compound	space group	theory	electric field gradient (EFG) Vzz at yttrium nuclei [×10²¹ V/m²]	EFG asymmetry (Y)	electric field gradient (EFG) Vzz at chromium nuclei [×10²¹ V/m²]
Y4CrGa12	Im-3m	r2SCAN meta-GGA	2.64	0.00	0.00